| crystal | symmetry | theory | remark | result |
|---|---|---|---|---|
| Ba₂Li₂GeSbS₂ | P4̄m2, #115 | DFT (r2SCAN) | - | median-to-maximum ratio of the plasma frequencies along the three principal axes 1; solar absorptance of a flat surface 51 %; visible light transmission (VLT) at 10 nm film thickness 71 %; plasmonic figure of merit −ε′/ε″ at 633 nm 0.00; reflectivity R(λ = 633 nm) 44 %; reflectance contrast between polarisations at 633 nm 29 points |
| In2BiP | I-42d | DFT (r2SCAN) | only rough, in a semimetal | median-to-maximum ratio of the plasma frequencies along the three principal axes 0.58 |
| MgPtSn | P63mc | DFT (r2SCAN) | - | median-to-maximum ratio of the plasma frequencies along the three principal axes 0.91; solar absorptance of a flat surface 33 %; visible light transmission (VLT) at 10 nm film thickness 38 %; plasmonic figure of merit −ε′/ε″ at 633 nm 0.76; reflectivity R(λ = 633 nm) 56 %; reflectance contrast between polarisations at 633 nm 24 points |
| Ni2Al3Ge | Pn-3m | DFT (r2SCAN) | - | median-to-maximum ratio of the plasma frequencies along the three principal axes 1; solar absorptance of a flat surface 31 %; visible light transmission (VLT) at 10 nm film thickness 31 %; plasmonic figure of merit −ε′/ε″ at 633 nm 0.00; reflectivity R(λ = 633 nm) 42 %; reflectance contrast between polarisations at 633 nm 0 points |
| K₅O | Pmmn, #59 | DFT (r2SCAN) | - | median-to-maximum ratio of the plasma frequencies along the three principal axes 0.83; solar absorptance of a flat surface 38 %; visible light transmission (VLT) at 10 nm film thickness 91 %; plasmonic figure of merit −ε′/ε″ at 633 nm 2.22; reflectivity R(λ = 633 nm) 66 %; reflectance contrast between polarisations at 633 nm 8 points |
| Bi17Te2 | R-3m | r²SCAN+rVV10 | - | median-to-maximum ratio of the plasma frequencies along the three principal axes 1; solar absorptance of a flat surface 28 %; visible light transmission (VLT) at 10 nm film thickness 11 %; plasmonic figure of merit −ε′/ε″ at 633 nm 0.57; reflectivity R(λ = 633 nm) 74 %; reflectance contrast between polarisations at 633 nm 6 points |
| Au₂Cu₃K | P6/mmm, #191 | DFT (r2SCAN) | - | median-to-maximum ratio of the plasma frequencies along the three principal axes 0.60; solar absorptance of a flat surface 38 %; visible light transmission (VLT) at 10 nm film thickness 32 %; plasmonic figure of merit −ε′/ε″ at 633 nm 0.30; reflectivity R(λ = 633 nm) 62 %; reflectance contrast between polarisations at 633 nm 23 points |
| Be₄Cu₃Ni | I4/mmm, #139 | DFT (r2SCAN) | - | median-to-maximum ratio of the plasma frequencies along the three principal axes 1; solar absorptance of a flat surface 17 %; visible light transmission (VLT) at 10 nm film thickness 49 %; plasmonic figure of merit −ε′/ε″ at 800 nm 5.48; reflectivity R(λ = 800 nm) 94 %; reflectance contrast between polarisations at 800 nm 1 points |